Simulation summary

[r2SCAN] Al3Ir (space group P6_3/mmc), free-standing 0.39 nm thick (0001) film, atomic layers: 3, termination: Al on both faces, as-cut spacing to next Al/Ir layer: 1.32 Å (remark: magnetic here, unlike the bulk, perhaps spuriously; another spin state competes): density of states at the Fermi level = 1.37 states/(eV atom)
[LDA on PBEsol geometries] Ir (space group Fm-3m), randomly placed Pt atoms on Ir sites, 5.8 per 100 lattice sites: density of states at the Fermi level = 0.90 states/(eV atom)
[PBEsol + non-self-consistent spin-orbit coupling on rescaled r2SCAN geometries] purple plague (AuAl2) (space group Fm-3m), free-standing 0.21 nm thick (110) film, 1-atomic-layer slab: density of states at the Fermi level = 0.869 states/(eV atom)
[r2SCAN] PtAl (space group P213), free-standing 1.22 nm thick (100) film, 10 atomic layers, both faces Al/Pt-terminated and cut 0.92 Å above the next Al/Pt layer, with 4.2 H atoms/nm² adsorbed in an ordered layer on the top face: density of states at the Fermi energy per conductor atom = 0.217 states/(eV atom)